First-principles data

NaAgPdH4 in P4/nmm was studied in PBE, where its formation energy equals -0.03 eV per atom.
Ga2PdLi in Pm-3m was studied in SevenNet-l3i5 (machine-learned potential), where its formation energy equals -0.49 eV per atom.
In3Ag2Au in Amm2 was studied in SevenNet-0 (machine-learned potential), where its formation energy equals -0.04 eV per atom.
When BaF2 (Fm-3m) is measured, the formation enthalpy is -287.7 kcal/mol. cubic BaF2 was studied in LDA, where its formation energy equals -4.09 eV per atom.
WMoRuCo in Pmmm was studied in PBEsol, where its formation energy equals 0.03 eV per atom.
Within WC, BeS3 in P-421m (remark: doubtful: it relaxed to a cell whose proportions differ from the given one's by over 8%) is found to have a formation energy of -0.14 eV per atom.
In5AlSb6 in Immm was studied in PBE, where its formation energy equals 0.08 eV per atom.
In the lab, NbLiO3 (hexagonal, R3c) shows a formation enthalpy of -1365.2 kJ/mol, or -2.8299 eV/atom (298 K). paraelectric NbLiO3 was studied in WC (remark: doubtful: it includes the strain energy of another functional's geometry), where its formation energy equals -2.66 eV per atom.